[LDA] Sn2Pt2Mg3 (R-3m, no. 166): electronic density of states near the Fermi level (within about 0.2 eV) = 0.277 states/eV per atom
[r²SCAN] ordered Zn0.5Cd0.5Se2 (P21/c, no. 14), [001]–[010] shear strain: +2.25% (remark: doubtful): m_e* = 0.35 m₀
[LDA+SOC] Ag2Nb (Immm, no. 71): electronic density of states near the Fermi level (within about 0.2 eV) = 0.604 states/eV per atom
[PBEsol] TaCoIrAl5 (P2), P2 order: volume per atom = 14 Å³ per atom